When the InIr2Mg (110) surface (Fm-3m) (8.9 Å thin film) is calculated with HSE06, the calculated band gap is 0.00 eV.
We ran PBEsol on AsCuPd6 (I4/mmm) and found that its calculated band gap is 0.00 eV.
When the (10-10) surface of NiAs-type BaO (P63/mmc) (6.5 Å film) is calculated with PBEsol, the calculated band gap is 1.17 eV. Experiment gives bulk BaO (rocksalt, Fm-3m) a band gap of 4.0 eV.
When the Al3Mn4Ta (110) surface (P4/mmm) (4.2 Å thin film) is calculated with PBEsol+DMFT, the calculated band gap is 0.00 eV.
We ran MS1 on the BaCrCuTe3 (010) surface (P21/m) (10.5 Å thin film) and found that its calculated band gap is 0.00 eV.
When a slab model of the (001) surface of AuNi (~14 Å thick) is calculated with HSE06, the calculated band gap is 0.00 eV.
We ran r2SCAN on the GeNi2SiTi2 (110) surface (Pmc21) (9.7 Å thin film) and found that its calculated band gap is 0.00 eV.
When the BaBr2H4O2 (001) surface (C2/c) (7.6 Å thin film) is calculated with HSE12s, the calculated band gap is 5.67 eV.
When the Ca2SrTe3 (11-20) surface (P-3m1) (13.6 Å thin film) is calculated with HSE06, the calculated band gap is 2.29 eV.
When the (001) surface of Ba2CuO4 (I4/mmm) (6.4 Å film) is calculated with rev-vdW-DF2, the calculated band gap is 0.00 eV.
When the Ba2I2MgS2 (100) surface (I4/mmm) (12.4 Å thin film) is calculated with r2SCAN+rVV10+SOC, the calculated band gap is 2.37 eV.
We ran HISS on GeNiO3 (R-3) and found that its calculated band gap is 5.91 eV.
We ran r2SCAN on the Au3Ga2Y (001) surface (C2/m) (12.7 Å thin film) and found that its calculated band gap is 0.00 eV.
When the (11-20) surface of ScZrCu4Ga2 (P-6m2) (6.2 Å film) is calculated with HSE06, the calculated band gap is 0.00 eV.
When the Al4As3InSb2 (010) surface (Imm2) (8.4 Å thin film) is calculated with HSE12s, the calculated band gap is 1.33 eV.
When the AlMgPdPt (110) surface (F-43m) (17.4 Å thin film) is calculated with HSE06, the calculated band gap is 0.00 eV.
When the orthorhombic gadolinium fluoride (100) surface (9.8 Å thin film) is calculated with r2SCAN, the calculated band gap is 5.44 eV. Measurements on GdF3 (Pnma) find a band gap of 11.0 eV (film).
When the CoNi3Pt (11-20) surface (R3m) (6.4 Å thin film) is calculated with HSE06, the calculated band gap is 0.00 eV.
We ran HSE06 on the C2NZr6 (100) surface (P42/mnm) (10.8 Å thin film) and found that its calculated band gap is 0.00 eV.
When the (101) surface of Fe8Si (I4/mmm) (6.2 Å film) is calculated with HISS, the calculated band gap is 0.00 eV.
When Sb2Te5 (C2/m) is calculated with LDA, the calculated band gap is 0.00 eV.
When the Ge2Si3 (001) surface (C2/c) (15.5 Å slab, dangling bonds saturated with H) is calculated with HSE06, the calculated band gap is 1.54 eV.
We ran r2SCAN+D3(BJ) on Hf2S3Se (Pm) and found that its calculated band gap is 1.17 eV.
We ran SOGGA11 on Hf2Au2In (P42/mnm) and found that its calculated band gap is 0.00 eV.